First-principles data

AlAgB4 [Immm] by RPA@r2SCAN => formation energy from the elements 0.30 eV atom⁻¹
InAl3AsSb3 [Cm] by PET-OMat-S (machine-learned potential) => formation energy from the elements -0.19 eV atom⁻¹
TiPd2In [P4/mmm] by r²SCAN => (ρλ)_ab 13.81 10⁻¹⁶ Ω m², bulk resistivity × MFP, c direction 30.90 10⁻¹⁶ Ω m²
TaCu5 [Cmmm] by LDA (remark: doubtful: it includes the strain energy of another functional's geometry) => formation energy from the elements 0.19 eV atom⁻¹
WNb2ZrP4 [Pmm2] by GGA-PBEsol => DOS near EF (about ±0.2 eV) 0.373 states/eV per atom, isotropic shear modulus μ (Hill approximation) 110.9 GPa, Young's modulus (Voigt–Reuss–Hill average) 280.5 GPa, Poisson's ratio (Voigt–Reuss–Hill average) 0.264, longitudinal acoustic velocity (polycrystalline average) 6.708 km/s, polycrystalline shear wave velocity 3.796 km/s
HgZnTe2 [Pmc21] by r²SCAN (remark: without LO-TO splitting) => ω_max(Γ) 176 cm-1
BeZn2STe2 [P63mc], -3% biaxial strain in the (11-20) plane by HSE12s => theoretical minimum direct band gap 1.452 eV
WNb3Ta2 [R-3m] by HSE => bulk modulus K 217 GPa